First-principles data

* monoclinic Ga2Te3 (gallium sesquitelluride) [Cc, monoclinic]: HSE06+D3 theoretical smallest direct gap 1.41 eV, theoretical band gap including spin-orbit coupling 1.07 eV, calculated density 5.85 g/cc, signed distance to the hull of all other phases (positive above) -9 meV atom⁻¹ [lab value: Ga2Te3 (cubic, F-43m): density = 5.57 g/cm³ (298 K); Ga2Te3 (sphalerite, F-43m): band gap = 1.35 eV (298 K)]